Tl6WO12 (space group R-3), +2.25% shear strain between [11-20] and [0001] by DFT-r2SCAN -> median optical transition energy 4.626 eV, total energy per atom referenced to zero strain 1.059 meV atom⁻¹, tangential stress 1.099 GPa
InAl5As4P2 (space group P3m1), at 6 GPa by DFT-PBEsol -> median optical transition energy 4.485 eV